Relaxed structures from a DFT study of these cases:
- MoOCl4 adsorbed on Si(100)-(2×1), with one Cl on each dimer atom
- the reaction MoOCl4 → MoOCl4 (which only trades Cl with the surface, and is left with no bond to it) on Si(100)-(2×1), with one Cl on each dimer atom
- the reaction Cl* + MoOCl4 → MoOCl5* (bound by one of its O in the place of that Cl) on Si(100)-(2×1), with one Cl on each dimer atom

They can include metastable forms and reference structures, such as a clean host or a free molecule. Learned potentials proposed many of the starting structures, and made any amorphous part.

A slab (Cl12H16MoOSi56), relaxed in r2SCAN+rVV10 with the first 32 atoms held:
86
Lattice="10.8715 0 0 0 10.8715 0 0 0 30" pbc="T T F"
H 0.805 0.805 6.004
H 6.24 0.804 6
H 1.913 1.913 6.004
H 7.35 1.914 6
H 3.523 3.523 6.004
H 8.958 3.522 6
H 4.63 4.63 6.004
H 10.068 4.632 6
H 0.804 6.24 6
H 6.241 6.241 6.004
H 7.348 7.348 6.004
H 1.914 7.35 6
H 3.522 8.958 6
H 8.959 8.959 6.004
H 4.632 10.068 6
H 10.066 10.066 6.004
Si 0 0 6.927
Si 5.436 0 6.927
Si 2.718 2.718 6.927
Si 8.154 2.718 6.927
Si 0 5.436 6.927
Si 5.436 5.436 6.927
Si 2.718 8.154 6.927
Si 8.154 8.154 6.927
Si 4.077 1.359 8.286
Si 9.513 1.359 8.286
Si 1.359 4.077 8.286
Si 6.795 4.077 8.286
Si 4.077 6.795 8.286
Si 9.513 6.795 8.286
Si 1.359 9.513 8.286
Si 6.795 9.513 8.286
Si 8.132 0.022 9.645
Si 5.459 2.695 9.641
Si 10.849 2.74 9.644
Si 8.177 5.414 9.64
Si 2.696 5.458 9.643
Si 0.02 8.134 9.643
Si 5.414 8.177 9.644
Si 2.74 10.849 9.64
Si 1.357 1.353 10.919
Si 4.079 4.075 10.918
Si 6.801 6.797 10.919
Si 9.513 9.513 10.928
Si 6.795 1.36 11.08
Si 9.508 4.078 11.077
Si 1.357 6.797 11.076
Si 4.076 9.517 11.078
Si 2.721 2.71 12.233
Si 5.444 5.434 12.233
Si 0.001 0 12.251
Si 8.155 8.153 12.251
Si 5.435 0.003 12.479
Si 8.151 2.72 12.479
Si 10.865 5.44 12.47
Si 2.714 8.16 12.47
Si 9.579 1.296 13.729
Si 4.008 1.429 13.73
Si 1.419 4.002 13.698
Si 6.726 4.146 13.73
Si 4.152 6.736 13.698
Si 9.447 6.862 13.736
Si 6.858 9.448 13.729
Si 1.292 9.578 13.736
Si 2.214 0.506 14.948
Si 0.505 2.22 14.941
Si 4.925 3.23 14.946
Si 3.212 4.942 14.885
Si 7.648 5.941 14.947
Si 5.934 7.649 14.94
Si 8.654 10.372 14.942
Si 10.365 8.661 14.954
Cl 2.57 5.582 16.747
Cl 2.709 0.014 16.884
Cl 8.149 0.006 16.872
Cl 0.022 2.744 16.871
Cl 5.418 2.737 16.88
Cl 8.14 5.445 16.884
Cl 5.41 8.135 16.869
Cl 10.842 8.184 16.897
Cl 2.828 3.084 19.434
Cl 5.068 5.329 19.43
Cl 0.607 5.319 19.631
Cl 2.828 7.546 19.626
Mo 2.866 5.287 20.054
O 2.941 5.215 21.7

A slab (Cl12H16MoOSi56), relaxed in r2SCAN+rVV10 with the first 32 atoms held:
86
Lattice="10.8715 0 0 0 10.8715 0 0 0 30" pbc="T T F"
H 0.805 0.805 6.004
H 6.24 0.804 6
H 1.913 1.913 6.004
H 7.35 1.914 6
H 3.523 3.523 6.004
H 8.958 3.522 6
H 4.63 4.63 6.004
H 10.068 4.632 6
H 0.804 6.24 6
H 6.241 6.241 6.004
H 7.348 7.348 6.004
H 1.914 7.35 6
H 3.522 8.958 6
H 8.959 8.959 6.004
H 4.632 10.068 6
H 10.066 10.066 6.004
Si 0 0 6.927
Si 5.436 0 6.927
Si 2.718 2.718 6.927
Si 8.154 2.718 6.927
Si 0 5.436 6.927
Si 5.436 5.436 6.927
Si 2.718 8.154 6.927
Si 8.154 8.154 6.927
Si 4.077 1.359 8.286
Si 9.513 1.359 8.286
Si 1.359 4.077 8.286
Si 6.795 4.077 8.286
Si 4.077 6.795 8.286
Si 9.513 6.795 8.286
Si 1.359 9.513 8.286
Si 6.795 9.513 8.286
Si 8.132 0.023 9.643
Si 5.456 2.698 9.643
Si 10.85 2.741 9.644
Si 8.176 5.414 9.64
Si 2.697 5.457 9.645
Si 0.024 8.13 9.642
Si 5.413 8.176 9.644
Si 2.741 10.85 9.64
Si 1.365 1.361 10.92
Si 4.077 4.077 10.928
Si 6.793 6.789 10.92
Si 9.515 9.511 10.918
Si 6.793 1.362 11.076
Si 9.512 4.081 11.077
Si 1.359 6.795 11.08
Si 4.073 9.513 11.077
Si 8.156 8.146 12.234
Si 0.008 10.869 12.234
Si 2.719 2.718 12.252
Si 5.436 5.435 12.252
Si 5.43 0.004 12.471
Si 8.15 2.725 12.471
Si -0.001 5.438 12.479
Si 2.716 8.155 12.479
Si 9.587 1.3 13.7
Si 4.012 1.426 13.737
Si 1.422 4.012 13.73
Si 6.728 4.143 13.737
Si 4.142 6.732 13.73
Si 9.444 6.863 13.73
Si 6.854 9.438 13.7
Si 1.291 9.582 13.73
Si 2.212 0.505 14.948
Si 0.498 2.214 14.942
Si 3.218 4.936 14.943
Si 7.649 5.942 14.948
Si 5.94 7.656 14.942
Si 10.361 8.665 14.945
Si 8.649 10.377 14.887
Si 4.93 3.224 14.954
Cl 8.013 0.143 16.751
Cl 2.703 0.012 16.885
Cl 5.409 2.745 16.897
Cl 10.848 2.7 16.872
Cl 2.716 5.438 16.874
Cl 8.143 5.451 16.885
Cl 5.455 8.178 16.872
Cl 10.857 8.169 16.878
Cl 8.264 8.508 19.434
Cl 10.506 10.749 19.443
Cl 8.27 2.097 19.643
Cl 6.045 10.744 19.635
Mo 8.303 10.708 20.061
O 8.376 10.628 21.707

A slab (Cl12H16MoOSi56), relaxed in r2SCAN+rVV10 with the first 32 atoms held:
86
Lattice="10.8715 0 0 0 10.8715 0 0 0 30" pbc="T T F"
H 0.805 0.805 6.004
H 6.24 0.804 6
H 1.913 1.913 6.004
H 7.35 1.914 6
H 3.523 3.523 6.004
H 8.958 3.522 6
H 4.63 4.63 6.004
H 10.068 4.632 6
H 0.804 6.24 6
H 6.241 6.241 6.004
H 7.348 7.348 6.004
H 1.914 7.35 6
H 3.522 8.958 6
H 8.959 8.959 6.004
H 4.632 10.068 6
H 10.066 10.066 6.004
Si 0 0 6.927
Si 5.436 0 6.927
Si 2.718 2.718 6.927
Si 8.154 2.718 6.927
Si 0 5.436 6.927
Si 5.436 5.436 6.927
Si 2.718 8.154 6.927
Si 8.154 8.154 6.927
Si 4.077 1.359 8.286
Si 9.513 1.359 8.286
Si 1.359 4.077 8.286
Si 6.795 4.077 8.286
Si 4.077 6.795 8.286
Si 9.513 6.795 8.286
Si 1.359 9.513 8.286
Si 6.795 9.513 8.286
Si 8.132 0.022 9.643
Si 5.458 2.696 9.642
Si 10.85 2.74 9.643
Si 8.176 5.414 9.642
Si 2.696 5.458 9.642
Si 0.022 8.133 9.643
Si 5.414 8.176 9.642
Si 2.739 10.85 9.643
Si 1.358 1.359 10.924
Si 4.076 4.076 10.92
Si 6.796 6.796 10.921
Si 9.514 9.514 10.923
Si 6.795 1.359 11.077
Si 9.513 4.077 11.077
Si 1.359 6.795 11.077
Si 4.077 9.513 11.077
Si 0 0 12.248
Si 2.718 2.718 12.245
Si 5.436 5.436 12.238
Si 8.154 8.154 12.244
Si 5.436 0.001 12.474
Si 8.155 2.717 12.474
Si 0 5.436 12.474
Si 2.717 8.155 12.473
Si 9.578 1.294 13.73
Si 4.011 1.424 13.725
Si 1.424 4.011 13.725
Si 6.729 4.143 13.718
Si 4.143 6.729 13.718
Si 9.448 6.861 13.724
Si 6.861 9.448 13.724
Si 1.294 9.578 13.73
Si 2.216 0.504 14.942
Si 0.504 2.216 14.943
Si 4.933 3.223 14.932
Si 3.223 4.934 14.932
Si 7.649 5.939 14.931
Si 5.939 7.649 14.931
Si 10.368 8.656 14.942
Si 8.656 10.368 14.942
Cl 2.718 0.01 16.877
Cl 0.01 2.718 16.877
Cl 5.435 2.737 16.869
Cl 2.736 5.437 16.868
Cl 8.137 5.436 16.867
Cl 5.436 8.136 16.868
Cl 10.862 8.154 16.877
Cl 8.153 10.863 16.876
Cl 3.861 3.873 20.032
Cl 7.004 3.867 19.995
Cl 3.874 7.018 19.996
Cl 7.018 7.012 20.021
Mo 5.44 5.444 20.561
O 5.442 5.449 22.211

A slab (Cl12H16MoOSi56), relaxed in r2SCAN+rVV10 with the first 32 atoms held:
86
Lattice="10.8715 0 0 0 10.8715 0 0 0 30" pbc="T T F"
H 0.805 0.805 6.004
H 6.24 0.804 6
H 1.913 1.913 6.004
H 7.35 1.914 6
H 3.523 3.523 6.004
H 8.958 3.522 6
H 4.63 4.63 6.004
H 10.068 4.632 6
H 0.804 6.24 6
H 6.241 6.241 6.004
H 7.348 7.348 6.004
H 1.914 7.35 6
H 3.522 8.958 6
H 8.959 8.959 6.004
H 4.632 10.068 6
H 10.066 10.066 6.004
Si 0 0 6.927
Si 5.436 0 6.927
Si 2.718 2.718 6.927
Si 8.154 2.718 6.927
Si 0 5.436 6.927
Si 5.436 5.436 6.927
Si 2.718 8.154 6.927
Si 8.154 8.154 6.927
Si 4.077 1.359 8.286
Si 9.513 1.359 8.286
Si 1.359 4.077 8.286
Si 6.795 4.077 8.286
Si 4.077 6.795 8.286
Si 9.513 6.795 8.286
Si 1.359 9.513 8.286
Si 6.795 9.513 8.286
Si 8.135 0.019 9.644
Si 5.466 2.687 9.639
Si 10.849 2.741 9.639
Si 8.176 5.416 9.648
Si 2.692 5.461 9.638
Si 0.017 8.136 9.646
Si 5.414 8.177 9.64
Si 2.741 10.849 9.648
Si 1.352 1.36 10.92
Si 4.079 4.073 10.895
Si 6.795 6.805 10.925
Si 9.508 9.514 10.937
Si 6.801 1.351 11.083
Si 9.515 4.072 11.081
Si 1.354 6.799 11.076
Si 4.085 9.51 11.081
Si 2.725 2.721 12.217
Si 5.431 5.428 12.215
Si 10.866 0.008 12.257
Si 8.145 8.162 12.269
Si 8.163 2.704 12.482
Si 10.868 5.441 12.474
Si 2.716 8.156 12.471
Si 5.451 10.86 12.488
Si 4.009 1.424 13.694
Si 1.438 4.014 13.696
Si 6.73 4.145 13.691
Si 4.14 6.713 13.695
Si 9.435 6.86 13.735
Si 1.295 9.591 13.724
Si 9.586 1.289 13.766
Si 6.864 9.442 13.786
Si 2.234 0.511 14.94
Si 0.53 2.238 14.937
Si 4.94 3.215 14.893
Si 3.236 4.915 14.924
Si 7.643 5.915 14.947
Si 5.912 7.617 14.946
Si 10.431 8.603 14.968
Si 8.683 10.355 15.034
O 8.219 0.01 16.525
Cl 0.392 7.808 16.673
Cl 2.85 0.028 16.84
Cl 5.44 2.727 16.824
Cl 0.083 2.926 16.818
Cl 8.136 5.264 16.833
Cl 5.171 8.041 16.814
Cl 2.819 5.31 16.895
Cl 8.25 8.423 17.976
Cl 10.598 10.753 18.163
Mo 8.291 10.715 18.396
Cl 6.015 10.728 18.642
Cl 8.297 2.102 18.776
Cl 8.61 10.195 20.598

A slab (Cl12H16MoOSi56), relaxed in r2SCAN+rVV10 with the first 32 atoms held:
86
Lattice="10.8715 0 0 0 10.8715 0 0 0 30" pbc="T T F"
H 0.805 0.805 6.004
H 6.24 0.804 6
H 1.913 1.913 6.004
H 7.35 1.914 6
H 3.523 3.523 6.004
H 8.958 3.522 6
H 4.63 4.63 6.004
H 10.068 4.632 6
H 0.804 6.24 6
H 6.241 6.241 6.004
H 7.348 7.348 6.004
H 1.914 7.35 6
H 3.522 8.958 6
H 8.959 8.959 6.004
H 4.632 10.068 6
H 10.066 10.066 6.004
Si 0 0 6.927
Si 5.436 0 6.927
Si 2.718 2.718 6.927
Si 8.154 2.718 6.927
Si 0 5.436 6.927
Si 5.436 5.436 6.927
Si 2.718 8.154 6.927
Si 8.154 8.154 6.927
Si 4.077 1.359 8.286
Si 9.513 1.359 8.286
Si 1.359 4.077 8.286
Si 6.795 4.077 8.286
Si 4.077 6.795 8.286
Si 9.513 6.795 8.286
Si 1.359 9.513 8.286
Si 6.795 9.513 8.286
Si 8.131 0.022 9.644
Si 5.458 2.696 9.64
Si 10.849 2.74 9.643
Si 8.174 5.416 9.643
Si 2.696 5.459 9.644
Si 0.022 8.132 9.64
Si 5.415 8.175 9.645
Si 2.741 10.848 9.641
Si 1.361 1.357 10.918
Si 4.083 4.079 10.92
Si 6.795 6.795 10.928
Si 9.511 9.507 10.92
Si 6.79 1.36 11.078
Si 9.51 4.079 11.076
Si 1.358 6.8 11.077
Si 4.077 9.513 11.08
Si 2.727 2.716 12.234
Si 0.003 10.864 12.234
Si 5.437 5.436 12.252
Si 8.155 8.153 12.251
Si 5.433 0.002 12.479
Si 8.147 2.723 12.471
Si 10.867 5.442 12.471
Si 2.717 8.156 12.479
Si 9.572 1.285 13.699
Si 4.008 1.428 13.731
Si 1.434 4.018 13.699
Si 6.729 4.144 13.738
Si 4.139 6.729 13.73
Si 9.446 6.86 13.737
Si 6.86 9.45 13.729
Si 1.29 9.581 13.731
Si 2.206 0.512 14.946
Si 0.494 2.224 14.886
Si 4.929 3.224 14.949
Si 3.215 4.932 14.942
Si 5.935 7.654 14.942
Si 10.366 8.661 14.949
Si 8.657 10.375 14.941
Si 7.647 5.943 14.954
Cl 10.726 2.868 16.747
Cl 2.702 0.017 16.879
Cl 8.173 0.028 16.871
Cl 5.419 2.731 16.887
Cl 2.69 5.415 16.872
Cl 8.123 5.466 16.898
Cl 5.431 8.159 16.873
Cl 10.859 8.171 16.886
Cl 0.097 0.356 19.411
Cl 2.341 2.597 19.428
Cl 8.751 2.594 19.622
Cl 0.106 4.817 19.638
Mo 0.138 2.554 20.047
O 0.213 2.469 21.693

A slab (Cl12H16MoOSi56, net moment 1 μB), relaxed in r2SCAN+rVV10 with the first 32 atoms held:
86
Lattice="10.8715 0 0 0 10.8715 0 0 0 30" pbc="T T F"
H 0.805 0.805 6.004
H 6.24 0.804 6
H 1.913 1.913 6.004
H 7.35 1.914 6
H 3.523 3.523 6.004
H 8.958 3.522 6
H 4.63 4.63 6.004
H 10.068 4.632 6
H 0.804 6.24 6
H 6.241 6.241 6.004
H 1.914 7.35 6
H 7.348 7.348 6.004
H 3.522 8.958 6
H 8.959 8.959 6.004
H 4.632 10.068 6
H 10.066 10.066 6.004
Si 0 0 6.927
Si 5.436 0 6.927
Si 2.718 2.718 6.927
Si 8.154 2.718 6.927
Si 0 5.436 6.927
Si 5.436 5.436 6.927
Si 2.718 8.154 6.927
Si 8.154 8.154 6.927
Si 4.077 1.359 8.286
Si 9.513 1.359 8.286
Si 1.359 4.077 8.286
Si 6.795 4.077 8.286
Si 4.077 6.795 8.286
Si 9.513 6.795 8.286
Si 1.359 9.513 8.286
Si 6.795 9.513 8.286
Si 8.122 0.029 9.638
Si 10.855 2.734 9.648
Si 2.7 5.447 9.642
Si 8.178 5.411 9.644
Si 0.026 8.126 9.645
Si 5.407 8.187 9.642
Si 2.739 10.852 9.642
Si 5.458 2.699 9.651
Si 1.366 1.353 10.931
Si 4.071 4.07 10.937
Si 6.796 6.803 10.903
Si 9.508 9.52 10.898
Si 6.798 1.365 11.09
Si 9.511 4.072 11.082
Si 1.367 6.778 11.077
Si 4.081 9.533 11.086
Si 10.847 0.003 12.229
Si 5.433 5.452 12.236
Si 8.159 8.159 12.218
Si 2.736 2.688 12.272
Si 5.436 0.023 12.51
Si 8.139 2.73 12.505
Si 0.016 5.407 12.485
Si 2.724 8.155 12.46
Si 9.589 1.307 13.74
Si 1.454 3.976 13.744
Si 6.679 4.156 13.716
Si 4.17 6.76 13.723
Si 9.441 6.847 13.681
Si 1.261 9.55 13.672
Si 6.888 9.459 13.713
Si 4.015 1.436 13.804
Si 2.191 0.412 14.94
Si 3.201 5.025 14.949
Si 7.67 5.907 14.935
Si 5.995 7.657 14.926
Si 10.353 8.635 14.927
Si 8.685 10.362 14.94
Si 0.526 2.18 14.99
Si 4.66 3.106 15.402
Cl 6.479 2.586 16.319
Cl 2.238 5.849 16.575
Cl 8.468 5.424 16.76
Cl 5.547 8.419 16.843
Cl 2.633 10.418 16.756
Cl 10.791 2.637 16.898
Cl 10.745 8.211 16.894
Cl 8.279 10.728 16.921
Cl 3.447 2.694 17.082
O 5.298 5.459 17.246
Mo 5.201 6.32 18.684
Cl 3.415 7.583 19.301
Cl 7.14 7.043 19.587
Cl 4.843 4.642 20.149

A slab (Cl12H16MoOSi56, net moment 2 μB), relaxed in r2SCAN+rVV10 with the first 32 atoms held:
86
Lattice="10.8715 0 0 0 10.8715 0 0 0 30" pbc="T T F"
H 0.805 0.805 6.004
H 6.24 0.804 6
H 1.913 1.913 6.004
H 7.35 1.914 6
H 3.523 3.523 6.004
H 8.958 3.522 6
H 4.63 4.63 6.004
H 10.068 4.632 6
H 0.804 6.24 6
H 6.241 6.241 6.004
H 1.914 7.35 6
H 7.348 7.348 6.004
H 3.522 8.958 6
H 8.959 8.959 6.004
H 4.632 10.068 6
H 10.066 10.066 6.004
Si 0 0 6.927
Si 5.436 0 6.927
Si 2.718 2.718 6.927
Si 8.154 2.718 6.927
Si 0 5.436 6.927
Si 5.436 5.436 6.927
Si 2.718 8.154 6.927
Si 8.154 8.154 6.927
Si 4.077 1.359 8.286
Si 9.513 1.359 8.286
Si 1.359 4.077 8.286
Si 6.795 4.077 8.286
Si 4.077 6.795 8.286
Si 9.513 6.795 8.286
Si 1.359 9.513 8.286
Si 6.795 9.513 8.286
Si 8.118 0.029 9.637
Si 5.455 2.698 9.649
Si 10.861 2.733 9.642
Si 2.701 5.446 9.643
Si 8.175 5.414 9.64
Si 0.027 8.126 9.642
Si 5.407 8.191 9.645
Si 2.74 10.849 9.643
Si 1.366 1.35 10.93
Si 4.067 4.063 10.941
Si 6.789 6.801 10.906
Si 9.502 9.515 10.892
Si 6.789 1.364 11.09
Si 9.524 4.077 11.064
Si 1.37 6.78 11.077
Si 4.079 9.536 11.098
Si 5.428 5.445 12.237
Si 8.155 8.159 12.216
Si 10.847 10.864 12.22
Si 2.725 2.689 12.278
Si 5.426 0.035 12.525
Si 8.169 2.721 12.463
Si 0.011 5.417 12.475
Si 2.726 8.146 12.469
Si 9.582 1.294 13.72
Si 1.427 3.974 13.738
Si 6.775 4.193 13.653
Si 4.164 6.739 13.737
Si 9.449 6.863 13.685
Si 1.248 9.539 13.672
Si 6.875 9.453 13.707
Si 3.976 1.427 13.829
Si 2.163 0.396 14.933
Si 7.697 5.926 14.93
Si 5.992 7.647 14.921
Si 10.343 8.647 14.927
Si 8.664 10.366 14.925
Si 0.501 2.172 14.976
Si 3.155 5.018 14.962
Si 4.48 3.057 15.509
Cl 6.406 2.718 16.235
Cl 2.188 5.842 16.585
Cl 2.623 10.4 16.746
Cl 8.441 5.432 16.776
Cl 5.562 8.421 16.839
Cl 10.759 2.64 16.881
Cl 10.709 8.236 16.904
Cl 8.234 10.787 16.892
Cl 3.394 2.656 17.23
O 5.238 5.474 17.291
Mo 5.158 6.371 18.706
Cl 3.383 7.67 19.279
Cl 7.11 7.066 19.606
Cl 4.758 4.734 20.211

A slab (Cl12H16MoOSi56, net moment 1 μB), relaxed in r2SCAN+rVV10 with the first 32 atoms held:
86
Lattice="10.8715 0 0 0 10.8715 0 0 0 30" pbc="T T F"
H 0.805 0.805 6.004
H 6.24 0.804 6
H 1.913 1.913 6.004
H 7.35 1.914 6
H 3.523 3.523 6.004
H 8.958 3.522 6
H 4.63 4.63 6.004
H 10.068 4.632 6
H 0.804 6.24 6
H 6.241 6.241 6.004
H 1.914 7.35 6
H 7.348 7.348 6.004
H 3.522 8.958 6
H 8.959 8.959 6.004
H 4.632 10.068 6
H 10.066 10.066 6.004
Si 0 0 6.927
Si 5.436 0 6.927
Si 2.718 2.718 6.927
Si 8.154 2.718 6.927
Si 0 5.436 6.927
Si 5.436 5.436 6.927
Si 2.718 8.154 6.927
Si 8.154 8.154 6.927
Si 4.077 1.359 8.286
Si 9.513 1.359 8.286
Si 1.359 4.077 8.286
Si 6.795 4.077 8.286
Si 4.077 6.795 8.286
Si 9.513 6.795 8.286
Si 1.359 9.513 8.286
Si 6.795 9.513 8.286
Si 8.122 0.029 9.638
Si 10.854 2.734 9.648
Si 2.7 5.447 9.642
Si 8.178 5.411 9.644
Si 0.026 8.126 9.645
Si 5.408 8.187 9.642
Si 2.739 10.851 9.642
Si 5.458 2.699 9.652
Si 1.366 1.353 10.93
Si 4.071 4.07 10.937
Si 6.796 6.802 10.905
Si 9.508 9.52 10.898
Si 6.798 1.365 11.09
Si 9.51 4.071 11.082
Si 1.367 6.778 11.077
Si 4.081 9.533 11.085
Si 10.847 0.003 12.23
Si 5.432 5.452 12.238
Si 8.159 8.159 12.218
Si 2.735 2.688 12.27
Si 5.436 0.022 12.508
Si 8.137 2.73 12.508
Si 0.016 5.406 12.483
Si 2.725 8.155 12.46
Si 9.59 1.307 13.742
Si 1.453 3.976 13.743
Si 6.678 4.155 13.72
Si 4.169 6.761 13.724
Si 9.441 6.846 13.679
Si 6.888 9.459 13.713
Si 1.262 9.551 13.672
Si 4.017 1.434 13.8
Si 2.194 0.413 14.94
Si 3.202 5.023 14.947
Si 7.67 5.908 14.936
Si 5.995 7.656 14.925
Si 10.354 8.634 14.925
Si 8.685 10.36 14.941
Si 0.528 2.181 14.99
Si 4.674 3.108 15.387
Cl 6.498 2.581 16.297
Cl 2.241 5.839 16.579
Cl 8.463 5.429 16.764
Cl 5.554 8.418 16.843
Cl 2.635 10.42 16.756
Cl 10.801 2.638 16.9
Cl 10.747 8.209 16.891
Cl 8.283 10.723 16.923
Cl 3.472 2.692 17.077
O 5.294 5.456 17.248
Mo 5.171 6.32 18.683
Cl 3.404 7.618 19.289
Cl 7.11 7.012 19.606
Cl 4.772 4.646 20.142

A slab (Cl12H16MoOSi56, net moment 2 μB), relaxed in r2SCAN+rVV10 with the first 32 atoms held:
86
Lattice="10.8715 0 0 0 10.8715 0 0 0 30" pbc="T T F"
H 0.805 0.805 6.004
H 6.24 0.804 6
H 1.913 1.913 6.004
H 7.35 1.914 6
H 3.523 3.523 6.004
H 8.958 3.522 6
H 4.63 4.63 6.004
H 10.068 4.632 6
H 0.804 6.24 6
H 6.241 6.241 6.004
H 1.914 7.35 6
H 7.348 7.348 6.004
H 3.522 8.958 6
H 8.959 8.959 6.004
H 4.632 10.068 6
H 10.066 10.066 6.004
Si 0 0 6.927
Si 5.436 0 6.927
Si 2.718 2.718 6.927
Si 8.154 2.718 6.927
Si 0 5.436 6.927
Si 5.436 5.436 6.927
Si 2.718 8.154 6.927
Si 8.154 8.154 6.927
Si 4.077 1.359 8.286
Si 9.513 1.359 8.286
Si 1.359 4.077 8.286
Si 6.795 4.077 8.286
Si 4.077 6.795 8.286
Si 9.513 6.795 8.286
Si 1.359 9.513 8.286
Si 6.795 9.513 8.286
Si 2.72 0.006 9.626
Si 8.136 0.02 9.639
Si 5.467 2.696 9.645
Si 2.691 5.453 9.637
Si 0.016 8.131 9.647
Si 5.432 8.153 9.624
Si 10.852 2.745 9.66
Si 8.174 5.41 9.663
Si 4.074 4.075 10.913
Si 9.505 9.514 10.93
Si 1.366 1.378 10.958
Si 6.783 6.782 10.956
Si 4.081 9.518 10.977
Si 6.821 1.369 11.077
Si 9.518 4.077 11.114
Si 1.342 6.77 11.072
Si 10.823 0.044 12.254
Si 2.799 2.695 12.282
Si 5.342 5.469 12.274
Si 8.185 8.117 12.264
Si 2.691 8.227 12.354
Si 5.472 10.795 12.377
Si 8.127 2.745 12.528
Si 0.052 5.387 12.534
Si 1.272 9.583 13.647
Si 4.085 1.278 13.664
Si 6.632 4.198 13.745
Si 4.049 6.873 13.675
Si 6.873 9.432 13.702
Si 9.564 1.317 13.808
Si 1.541 3.947 13.8
Si 9.483 6.838 13.775
Si 2.271 0.412 14.9
Si 7.633 5.956 14.948
Si 5.911 7.661 14.913
Si 10.389 8.703 14.929
Si 8.648 10.32 14.946
Si 0.573 2.148 14.994
Si 5.366 2.676 15.046
Si 2.744 5.539 15.11
Cl 6.992 2.043 16.126
Cl 0.977 6.008 16.089
O 3.82 5.663 16.341
Cl 3.995 2.908 16.573
Cl 2.871 10.611 16.747
Cl 8.16 5.495 16.88
Cl 5.462 8.146 16.911
Cl 0.026 8.728 16.928
Cl 0.109 2.547 16.957
Cl 8.169 10.3 16.957
Mo 3.848 6.14 18.191
Cl 2.856 7.976 19.027
Cl 2.44 4.618 19.103
Cl 5.69 5.549 19.319

A slab (Cl12H16MoOSi56), relaxed in r2SCAN+rVV10 with the first 32 atoms held:
86
Lattice="10.8715 0 0 0 10.8715 0 0 0 30" pbc="T T F"
H 0.805 0.805 6.004
H 6.24 0.804 6
H 1.913 1.913 6.004
H 7.35 1.914 6
H 3.523 3.523 6.004
H 8.958 3.522 6
H 4.63 4.63 6.004
H 10.068 4.632 6
H 0.804 6.24 6
H 6.241 6.241 6.004
H 1.914 7.35 6
H 7.348 7.348 6.004
H 3.522 8.958 6
H 8.959 8.959 6.004
H 4.632 10.068 6
H 10.066 10.066 6.004
Si 0 0 6.927
Si 5.436 0 6.927
Si 2.718 2.718 6.927
Si 8.154 2.718 6.927
Si 0 5.436 6.927
Si 5.436 5.436 6.927
Si 2.718 8.154 6.927
Si 8.154 8.154 6.927
Si 4.077 1.359 8.286
Si 9.513 1.359 8.286
Si 1.359 4.077 8.286
Si 6.795 4.077 8.286
Si 4.077 6.795 8.286
Si 9.513 6.795 8.286
Si 1.359 9.513 8.286
Si 6.795 9.513 8.286
Si 8.13 0.02 9.64
Si 5.459 2.69 9.638
Si 10.869 2.728 9.624
Si 8.143 5.44 9.629
Si 2.702 5.464 9.642
Si 0.021 8.139 9.644
Si 5.413 8.165 9.671
Si 2.75 10.838 9.65
Si 1.373 1.352 10.923
Si 4.093 4.084 10.913
Si 9.505 9.514 10.927
Si 9.509 4.094 10.979
Si 6.776 6.779 10.987
Si 6.777 1.34 11.074
Si 1.378 6.817 11.073
Si 4.075 9.506 11.119
Si 2.702 2.771 12.222
Si 0.041 10.837 12.24
Si 5.462 5.337 12.323
Si 8.117 8.204 12.272
Si 8.217 2.707 12.359
Si 10.791 5.49 12.371
Si 5.398 0.036 12.528
Si 2.749 8.109 12.541
Si 9.579 1.289 13.64
Si 1.281 4.039 13.582
Si 6.885 4.046 13.726
Si 9.442 6.907 13.701
Si 3.943 1.527 13.753
Si 4.188 6.624 13.809
Si 6.823 9.471 13.803
Si 1.301 9.56 13.779
Si 0.466 2.24 14.851
Si 7.73 5.907 14.938
Si 8.681 10.433 14.922
Si 2.173 0.537 14.953
Si 2.635 5.268 15.009
Si 5.983 7.597 15
Si 10.306 8.702 14.964
Si 5.499 2.71 15.099
Cl 5.906 0.949 16.102
Cl 1.718 6.793 16.059
O 2.765 4.198 16.27
Cl 5.448 4.006 16.696
Cl 10.838 2.898 16.783
Cl 8.428 5.483 16.821
Cl 2.564 0.047 16.906
Cl 8.72 0.211 16.884
Cl 5.534 8.082 16.945
Cl 10.35 8.402 17.008
Mo 1.978 4.423 17.962
Cl 3.614 5.701 18.88
Cl 0.24 5.412 18.996
Cl 2.294 2.639 19.284
